[RPBE//rev-vdW-DF2] an adlayer of CH3 on Al-terminated Ni2Al3(10-11), 1.21 nm² cell (remark: not checked against measurements; the surface itself rearranges; may be far too high, as forms that rebuild the surface were set aside): mean adsorption energy per adsorbate (negative if bound) (11.6 per nm²) = -1.15 eV
[RPBE//rev-vdW-DF2] NO overlayer on the Al/Cu-terminated θ-CuAl2(101) surface, surface cell area 1.41 nm² (remark: not checked against measurements; the surface itself rearranges): mean adsorption energy per adsorbate (negative if bound) (4.3 per nm²) = -2.01 eV, mean adsorption energy per adsorbate (negative if bound) (5.7 per nm²) = -1.89 eV